DFT results

HSE06 gives a vanadium-on-Y substitution in cubic Y2O3 in #206 (Y site with 6 O ligands, mean bond length 2.28 Å, net spin moment 0 μB when the charge is +2 and 1 μB when it is +1) (remark: the host also self-traps holes; such energies were too low in their lab check) a vertical transition energy for radiative hole capture, initial charge state +1 of 0.70 eV and a vertical absorption energy for exciting a valence band electron to the defect at charge +2 of 3.42 eV.

PBEsol on r2SCAN geometries gives magnesium interstitial in amorphous Ru80P20 (initial guess: largest voids, structure relaxed, mean across sites) (remark: the same calculation in r2SCAN missed its lab check; a learned potential made the glass; other atoms move most in some hops; some hops end in hardly any well; single hops understate the barrier to diffusion) a lowest single-hop migration barrier of 1.43 eV.

transition-state theory on PBEsol with r2SCAN+rVV10's prefactor predicts that an isolated Mg adatom on Ir(100) (remark: the same calculation in r2SCAN+rVV10 missed its lab check on barriers) has a single-path hopping rate in the most favorable direction at 25 °C of 120 s⁻¹, a single-path hopping rate in the most favorable direction at 100 °C of 16000 s⁻¹, a single-path hopping rate in the most favorable direction at 250 °C of 4.4e+06 s⁻¹ and a single-path hopping rate in the most favorable direction at 400 °C of 1e+08 s⁻¹.

TASK gives a substitutional Ge at the Ga dangling-bond site (three N neighbours) near the interface between Si3N4 and the polar faces of Al0.25Ga0.75N (depth 0.6 Å in Al0.25Ga0.75N from interface 1 between metal-polar (0001) Al0.25Ga0.75N and Si3N4) (remark: one site in one model; one charge is only metastable; the carrier is trapped on other atoms nearby; the same calculation in HSE06 missed its lab check) a 0/-1 trap level above the Al0.25Ga0.75N valence band edge of 3.80 eV and a -1/-2 trap level above the Al0.25Ga0.75N valence band edge of 4.07 eV.

optB88-vdW//rev-vdW-DF2 gives the reaction NH3* → NH2* + H* on Ru(0001) precovered with 1.3 hfac per nm² (1.59 nm² cell, hfac: hexafluoroacetylacetonate) (remark: the same calculation in rev-vdW-DF2 missed its lab check on clean surfaces' barriers) a reaction barrier measured from the adsorbed reactant of 1.58 eV and an E_a,rev (from separately adsorbed products) of 1.29 eV.

r2SCAN gives Br-doped ZnSe (F-43m, 6.25% of Se sites substituted, 1.4×10²¹ cm⁻³) (periodic dopants in charge state q = 0, undoped lattice parameters from r2SCAN) (remark: not checked against measurements) a SOC correction to E_F − E_C in a rigid-band model of the pristine host at equal electron density of 0.000 eV.

r2SCAN gives cubic BP in #216 (pure shear stress on the (111) plane in the [11-2] direction) a small-strain shear modulus of 159 GPa.

LC-ωPBE-D3(BJ)/SMD//B3LYP-D4 with no outer waters predicts that the aqueous conversion of [Mo(C6H4O2)(OH)2(H2O)2] (distorted octahedral, triplet, ligand bound by 2 phenolic O) to [MoO(C6H4O2)(H2O)3] (octahedral, singlet, ligand bound by 2 phenolic O) (balanced by liquid water; ligand, in any protonation state: catecholate) (remark: not checked against measurements) has a change in standard Gibbs free energy at 25 °C of 30.8 kJ/mol.

LC-ωPBE-D3(BJ)/SMD//B3LYP-D4 gives water-induced Si–Si bond scission in the Si(OH)3-Si(SiH3)3 cluster model of silicon in aqueous solution (associative mechanism, in pure water, 3 extra water molecules treated explicitly) (remark: this method missed its lab check; in ωB97M-V/SMD it lies below a neighboring minimum, so is no barrier from that side) a free energy of the Si–O bond-forming transition state TS1 relative to the isolated reactants at 25 °C of 62.5 kJ/mol.

HSE06 gives a complex of interstitial Li and an Y-on-Hf substitution in monoclinic HfO2 (lowest formation energy configuration for each q) (remark: not checked against measurements) a relaxation volume of the defect with charge 0 of 9.4 Å3, a biaxial strain coefficient of the formation energy, (001) plane, tensile strain positive, charge state q = 0 of -178 meV/% and a dE_f/dε (uniaxial stress ∥ [100], tensile ε > 0, q = 0) of -82 meV/%.

rev-vdW-DF2 on r2SCAN+rVV10 geometries gives the reaction Zn-O + H2 → Zn-H + H-O of one molecule with one Zn-O bond in amorphous Zn2SiO4 network (attack at Zn in 5-fold O coordination, breaking a typical 2.07 Å bond to O, which has 1 Si and 3 Zn nearest neighbors and bond angles of 96°, 117° and 121° with that bond) (remark: barely checked against measurements; a learned potential made the glass; probably about 0.2 eV too low, to judge by coupled cluster on molecules; the search is unsure in glasses with a metal; reducing the cations instead may be far more favourable; a higher saddle may lie on the way) an energy of the transition state with respect to the separated reactants (free molecule and glass) of 1.98 eV and an E_TS − E(lowest state of the molecule beside the bond) of 1.10 eV.

r2SCAN+rVV10 gives the reaction Nb-O + H2S → Nb-SH + H-O of one molecule with one Nb-O bond in amorphous Nb2O5 network (one Nb–O bond, d = 3.39 Å, picked to give a low TS energy, attacked Nb with CN(O) = 5, leaving O with CN(Nb) = 2, angles to the bond 113° and 134°, before the molecule approaches) (remark: a learned potential made the glass) an attacked-Nb Bader charge of 2.77 e and an atoms-in-molecules (AIM) net charge of the leaving oxygen of -1.08 e.

optB88-vdW//rev-vdW-DF2 gives NH3 adsorbed on the (211) face of rhodium after preadsorption of 1.7 C5H4CH3 groups per nm² (periodic surface cell of 1.78 square nanometres) (remark: the same calculation in rev-vdW-DF2 missed its lab check on clean surfaces; the layer has a lower arrangement that the search missed) an adsorption energy (negative values indicate binding) of -0.98 eV.

HSE06 + one-dimensional multiphonon theory predicts that a complex of interstitial H and a Zn-on-Al substitution in w-AlN (N↑ − N↓ equivalent to 1 μB at q = +1 and 0 μB at q = 0) (remark: other routes probably dominate; such values missed their lab check badly, and real capture can be far faster) has a σ_p (direct multiphonon, 300 K, q = 0) of 4.4e-18 cm², a σ_p (direct multiphonon, 150 K, q = 0) of 3.8e-18 cm², a σ_p (direct multiphonon, 450 K, q = 0) of 5.4e-18 cm², a C_p (300 K, direct multiphonon capture, defect charge q = 0 before capture) of 4.1e-11 cm³/s and an E_a(σ_p) near 300 K, q = 0 before capture of 0.01 eV.

r2SCAN+rVV10 predicts that the band of the antisymmetric Si-C stretch of CH3 bonded to Si (mixed with the Al-O stretch of OH bonded to two Al; rock of CH3 bonded to Si; 2 modes per cell) at the reacting site before the step O-SiMe3* + ZnEt2 → O-ZnEt* + SiMe3Et (earlier: SiMe3(NMe2) binds at O-H and loses NMe2 as HNMe2) on OH-terminated α-Al2O3(0001) with 15.3 bridging OH nm⁻² (slab model with a cell area of 1.4 nm²) has an average length of the stretching bonds of 1.881 Å, a bond-projected interatomic force constant in Cartesian coordinates of 13.9 eV/Å² and a relative weight of the specified vibration in the band of 43 %.

HSE06 on r2SCAN geometries gives an In atom (neighbours O at 2.09, 2.09, 2.28 and 2.34 Å; nearest metal Zn at 3.00 Å; 1.6 Å from the defect) with the most spin in its sphere at an O vacancy with one H 4.7 Å away (charge 0; as H on metal; the missing O was bonded to 1 In and 2 Zn; the metals nearest to the vacant site are In at 1.6 Å, Zn at 2.2 Å, Zn at 2.4 Å, Zn at 3.1 Å and Ga at 3.4 Å) in amorphous In-Ga-Zn-O (In:Ga:Zn = 1:1:2) (remark: a learned potential made the glass; it may ionize in a larger cell; this form is never the stable one in HSE06) an integrated s spin density within the atom's PAW sphere of 0.127 electrons, a n_p↑ − n_p↓ within the atomic PAW sphere of 0.068 electrons and a l = 2 spin population in the atom's PAW augmentation sphere of 0.011 electrons.

rev-vdW-DF2 predicts that N(CH3)2* → CH3NCH2* + H* on the Al-terminated D0₂₃ ZrAl3(110) surface has a C-H separation at the saddle point for the dissociating bond of 2.05 Å, a magnitude of the imaginary frequency at the transition state in the rigid-slab approximation of 56 cm-1, a Q_ads^TS (Bader, net) of -0.88 e and an E_ZPE(TS) − E_ZPE(IS) of -0.15 eV.

rev-vdW-DF2//r2SCAN+rVV10 gives the etch step *TiCl2 + HCl(g) → *TiCl2-Cl + H (on 1 O), where Cl is shared with Ti (HCl splitting its H-Cl bond) on chlorinated (110) surface of rutile TiO2 bearing 2.6 Cl/nm² at terminal sites and 2.6 Cl/nm² at bridging sites (initial bond lengths of one Ti at the site: Ti–O 1.83, 1.84, 1.96, 2.01 Å and Ti–Cl 2.47, 2.50 Å, 1.15 nm² cell) (remark: not checked against measurements; a higher saddle may lie on the way; includes the strain of a crowded layer; other bonds change too; sensitive to the slab's thickness; the product isn't quite the equation's; the saddle covers only a later part of the step; the saddle covers only part of the step) an energy barrier for the back reaction of 0.75 eV.

r2SCAN-D4/SMD//B3LYP-D4 predicts that the oxidative attack of aqueous H2O2, accompanied by the F⁻ ion, on the Ge–Si bond of the SiGe model cluster GeH3-SiH3 (+3 explicit H2O, [preassociated etchant] = 1 M, stepwise oxidation) (remark: this method missed its lab check) has a relative free energy of the product complex (PC) at 25 °C, with the sum of the isolated reactants set to zero of -389.1 kJ/mol.

RPBE gives Ni-Si divacancy in cubic NiSi2 in #225 (remark: not checked against measurements; which defect holds an off-stoichiometry is unsure) an association energy for Si vacancy and Ni vacancy (energy cost of separating the pair) of 0.09 eV.

r2SCAN+rVV10 gives the reaction AlMe2* → AlMe* + Me* (further dissociation; following AlMe3 → AlMe2* + Me*; the grafted Al is bonded to three N and one Si of the surface) on bare β-Si3N4(0001) (computational cell spanning 1.50 nm^2) (remark: a ligand had already left the adsorbed group, unlike in the equation; the starting fragment isn't quite the equation's) a newly formed C–Si bond distance in the final state of 1.87 Å.

r2SCAN+rVV10 predicts that a gain peak (mostly the symmetric B-H stretch of BH2 bonded to Si) in the infrared difference spectrum (after less before, reacting groups only, field normal to the surface, 20 cm-1 line width) of the step BH3(g) → BH2* + H* (at the two atoms of one dimer (bare Si and bare Si)) on clean Si0.25Ge0.75(001)-(2×1) surface (slab model with a cell area of 2.5 nm²) (remark: not checked against measurements; the product may have lower forms) has an IR intensity gain per cell, expressed as a single line of equal peak height of 27 km/mol.

DD-r2SCAN gives a Nb-on-Ga substitution in cubic GaAs (N↑ − N↓ equivalent to 1 μB at q = +1 and 2 μB at q = 0) (remark: such values missed their lab check) a vertical emission energy for recombination of a conduction band electron with the defect in charge state +1 of 1.00 eV, a vertical photoionization energy for electron emission from charge state 0 of 1.20 eV, a vertical transition energy for radiative hole capture, initial charge state 0 of 0.14 eV and a vertical absorption energy for exciting a valence band electron to the defect at charge +1 of 0.35 eV.

RPBE at r2SCAN's lattice gives a complex of interstitial Li and a Mg-on-Zn substitution in wurtzite ZnO (charge +1, Cs symmetry, local vibrational mode: the 2nd highest of 5) (remark: its lab check passed, but had no case like this; may lie within the host's longitudinal optical band) an ω_harm of 585 cm-1.